{"compound": "SiClN(CH3)2 adsorbed on Si-terminated NbSi2(10-12)", "method": "rev-vdW-DF2", "minimum bond length from adsorbed-species nitrogen to surface silicon [Å]": 1.95, "shortest Si-Si bond length at the adsorbate/surface interface [Å]": 2.50, "minimum bond length from adsorbed-species silicon to surface niobium [Å]": 2.62, "max. C-N bond length (adsorbate) [Å]": 1.49, "N–Si bond length in the adsorbate [Å]": 1.93, "Si–Cl bond length in the adsorbate [Å]": 2.13}
{"compound": "Ru (0001), bare", "system": "reaction AlMe3 → C3H8Al* + H* (by C-H scission; AlMe3 = trimethylaluminium) at a full inhibitor layer of aniline (bound by aniline → C6H6N* + ½ H2; 1.9 per nm²), 1.57 nm² supercell", "method": "rev-vdW-DF2//r2SCAN+rVV10", "remark": "not checked against measurements; an unconfirmed saddle; other bonds change too", "E_TS − E(separated reactants) [eV]": -0.96, "barrier height measured from the adsorbed state [eV]": 0.35, "ΔE‡ shift of the TS level by the inhibitor (inhibited − uninhibited, best site on each) [eV]": 0.33}
{"compound": "the gas-phase dissociative electron attachment e⁻ + Mo(O)H2 → MoH2 + O⁻", "method": "PBE0-D3(BJ)//ωB97X-D3(BJ)", "remark": "not checked against measurements", "thermochemical onset at 0 K [eV]": 4.80}
{"compound": "Al(N(CH3)2)3 adsorbed on the Al-terminated Al3Ti(110) surface", "method": "r2SCAN+rVV10//rev-vdW-DF2", "remark": "the same calculation in rev-vdW-DF2 missed its lab check", "E_ads (negative if bound) [eV]": -2.85, "energy of formation from Al(s), CH4(g), NH3(g) and H2(g) [eV]": 2.87}
{"compound": "EtSH adsorbed on TiN(111), with a full layer of NH in the places of the next N", "system": "intact molecule, surface coverage 1.08 nm^-2", "method": "r2SCAN+rVV10", "remark": "not checked against measurements; an idealized termination", "adsorption energy E_ads (negative = exothermic) [eV]": -0.43}
{"compound": "interstitial B at the Σ3 (111)[1-10] symmetric tilt grain boundary in CsCl-type NiAl", "system": "one solute atom per 0.57 nm²", "method": "RPBE", "remark": "not checked against measurements", "Rice-Wang embrittlement energy per solute atom, signed negative for embrittlers and positive for cohesion enhancers, solute at its lowest-energy site on either fracture surface [eV]": -0.94}
{"compound": "amorphous SiO2 of low density", "system": "one NH3 molecule", "method": "r2SCAN+rVV10", "remark": "not checked against measurements; the glass is a bond-switching model; in some cells the top is approximate, as no saddle converged, or what the saddle joins is unconfirmed, or a lower path may be missing, or one of the path's saddles is unconfirmed, so the barrier may be too low", "median permeation barrier over 5 cells (highest point on the lowest-barrier path through the glass, relative to the free gas) [eV]": -0.17, "permeation barrier height ΔE‡ + ΔZPE (highest point of the easiest path through the glass minus the free gas, median of 5 cells) [eV]": -0.10, "activation energy for diffusion, from the most stable site to the top of the easiest path through the glass (median of 5 cells) [eV]": 0.65, "diffusion barrier height ΔE‡ + ΔZPE (highest point of the easiest path through the glass minus the lowest site, median of 5 cells) [eV]": 0.55}
{"compound": "Mo(C2H4)I3(a) → MoI3(a) + C2H4(a) on the molybdenum (110) surface", "method": "harmonic transition-state theory on optB88-vdW//rev-vdW-DF2", "remark": "the same calculation in rev-vdW-DF2 missed its lab check on barriers; the barrier may be far too high, as the path may not begin at the reactant's lowest pose; only an estimate, as no saddle converged", "log10 k_fwd (s⁻¹) at 200 °C": 7.0, "log10 k_fwd (s⁻¹) at 300 °C": 8.1, "log10 k_fwd (s⁻¹) at 400 °C": 8.9}
{"compound": "a-In–Ga–Zn–O with cation ratio In:Ga:Zn = 4:2:3", "system": "Zn atom (bonded to 4 O and 1 H; to 4 O without the defect; 2.17 Å from the defect) at an O vacancy holding two H (charge 0; as two H on metals; the missing O was bonded to 3 In; nearest metals In at 1.9 Å, In at 2.2 Å, In at 2.3 Å, Zn at 2.9 Å and Zn at 3.2 Å)", "method": "DFT (r2SCAN)", "remark": "such values missed their lab check; a learned potential made the glass", "C_Q (e²qQ/h) of ⁶⁷Zn [MHz]": 23.8, "η_Q": 0.72}
{"compound": "cubic yttrium oxide", "space_group": "Ia-3", "system": "nearest-neighbor H_i–F_O pair, charge 0, atom: Y with 1 H at 2.18 Å, 5 O at 2.22 to 2.36 Å and 1 F at 2.55 Å, 2.2 Å from the defect", "method": "r2SCAN ΔSCF", "remark": "such values missed their lab check, which had only other elements", "Y 3d core-level shift relative to the same site in the perfect crystal [eV]": 0.02, "Y 3d XPS chemical shift vs. the mean of all yttrium sites in the defect-free crystal [eV]": -0.01, "initial-state Y 3d binding-energy shift with respect to the corresponding site in the pristine crystal [eV]": 0.10, "final-state contribution to the Y 3d core-level shift relative to the same site in the perfect crystal [eV]": -0.08}
{"compound": "borophosphosilicate glass with three B and two P to 14 Si (modelled as Si28B6P4O75)", "system": "one CH4 molecule, at one cell's lowest site, centred 2.93 Å from the nearest atom of the undisturbed glass, closest contact H to O 2.55 Å, at rest", "method": "r2SCAN+rVV10", "remark": "the glass is a bond-switching model", "molecular Bader charge [e]": 0.00, "maximum bond length in the molecule [Å]": 1.093, "max. glass-atom displacement [Å]": 0.11, "energy cost of deforming the glass [eV]": 0.01}
{"compound": "AlN(0001), with NH2 on three in four of the top Al atoms and NH3 on the rest", "system": "Mo(CO)6 adsorbed, 1.00 nm² cell", "method": "transition-state theory on r2SCAN+rVV10", "remark": "not checked against measurements; the polar slab has an unscreened field", "log10 of the rate coefficient for molecular desorption in s⁻¹ at 150 °C": 12.4}
{"compound": "cleavage of the germanium–hydrogen bond by aqueous F⁻ in germanium modeled as a GeH(GeH3)2–H cluster", "system": "1 further explicit water, etchant at 1 mol/L, direct path with no adduct", "method": "r2SCAN-D4/SMD//B3LYP-D4", "remark": "this method missed its lab check; the change with temperature is unreliable; with so few waters the separated reactants lie too high, so the etchant seems too reactive; ωB97M-V's barriers for Ge and SiGe are far above those from measured etch rates", "log₁₀(k_TST/s⁻¹) per bond (80 °C, [etchant] = 1 M)": -8.2}
{"compound": "gas-phase ion-pair formation e⁻ + GaMeF2 → GaF2⁻ + CH3⁺ + e⁻", "method": "ωB97M-V//ωB97X-D3(BJ)", "remark": "not checked against measurements", "thermochemical onset at 0 K [eV]": 10.12}
{"compound": "gaseous Hacnac⁺", "system": "doublet, cation of: 4-methylamino-3-penten-2-one", "method": "ωB97X-D3(BJ)", "minimum C-H bond length [Å]": 1.093, "maximum C–H bond length [Å]": 1.102, "shortest bond distance r(C–C) [Å]": 1.438, "length of the longest carbon–carbon bond [Å]": 1.499, "minimum C-N bond length [Å]": 1.308, "maximum C–N bond length [Å]": 1.458}
{"compound": "a-Al2O3 on a-InGaZn4O7", "system": "O atom (bonded to 1 H at 0.98 Å and 3 Zn at 2.00 to 2.09 Å; bonded to the added H; 5.3 Å into the amorphous InGaZn4O7 from the interface) at Sn on Zn's site with added H (charge +3; 3.3 Å into the amorphous InGaZn4O7 from the interface) in a stack", "method": "hybrid DFT (HSE06)", "remark": "one small model of the interface", "IAO-derived net atomic charge q(O) in the ground state [e]": -1.12}
{"compound": "ionizing electron–Ni(CO)3(PH3) collision in the gas phase that yields the Ni(CO)2(PH3) cation, a neutral CO fragment and 2 free electrons", "method": "B2GP-PLYP-D3(BJ)//ωB97X-D3(BJ)", "remark": "not checked against measurements; the double hybrid and the other functionals disagree", "thermochemical onset at 0 K [eV]": 10.51}
{"compound": "Si(100)-2×1 with the dangling bond of every dimer atom saturated by one H", "system": "etch step (*Si)2(*SiH)SiH + HCl(g) → (*Si)2SiHCl + *SiH2 (HCl breaking the Si-Si dimer bond; biaxially strained by +2%), 1.23 nm² surface cell", "method": "r2SCAN+rVV10", "ΔE_ZPE, adsorbed reactant to TS [eV]": -0.04, "ZPE correction to E_TS (referenced to the separated reactants) [eV]": -0.02, "zero-point energy term in the adsorption energy of the pre-reaction complex [eV]": 0.01, "ZPE correction to the reaction energy (separated reactants → product) [eV]": 0.07}
{"compound": "F2 on hydroxylated rutile SnO2(110) (4.7 terminal OH, 4.7 bridging OH per nm²)", "system": "intact molecule, surface coverage 0.78 nm^-2", "method": "r2SCAN+rVV10", "remark": "not checked against measurements; depends on the slab's thickness; at best metastable, as a reacted form is lower in r2SCAN+rVV10", "adsorption energy E_ads (negative = exothermic) [eV]": -0.31}
{"compound": "zincblende AlN with 4.17% Y cation substitution", "system": "no applied stress, one SQS realization with cell contents Al46Y2N48", "method": "r2SCAN+rVV10", "cell volume normalized per cation site [Å^3]": 21.33}
{"compound": "gaseous SiF3(NHtBu)⁻", "system": "doublet, anion of: (tert-butylamino)trifluorosilane", "method": "ωB97X-D3(BJ)", "remark": "the ion is at best metastable", "maximum F–Si–N valence angle [degrees]": 110}
{"compound": "low-density non-crystalline InGaZnO4 (mass density 5.53 g/cm³)", "system": "O atom (bonded to 2 In and 2 Zn at 1.92 to 2.21 Å), melt-quench model no. 7, without defects", "method": "r2SCAN with semicore states", "remark": "such values missed their lab check; a learned potential made the glass", "¹⁷O NMR quadrupolar coupling parameter C_Q [MHz]": -1.05}
{"compound": "the first transition state in the aqueous cleavage of the Ge-Ge bond of GeH2F-GeH3 (a cluster model of germanium) by F⁻", "system": "3 further explicit waters, etchant at 1 mol/L, direct path with no adduct; at this point: Ge-F forms, Ge-O forms and Ge-Ge breaks", "method": "B3LYP-D4/C-PCM", "r(Ge–Ge_leaving) [Å]": 3.318, "imaginary-mode frequency ν_i (magnitude) [cm^-1]": 58}
{"compound": "amorphous In-Ga-O with In:Ga = 2:1", "system": "O atom (bonded to 3 In and 1 Ga at 2.04 to 2.24 Å), melt-quench model no. 2, without defects", "method": "r2SCAN with semicore states", "remark": "such values missed their lab check; a learned potential made the glass; the sign means little, as η is near 1", "¹⁷O NMR quadrupolar coupling parameter C_Q [MHz]": 2.29}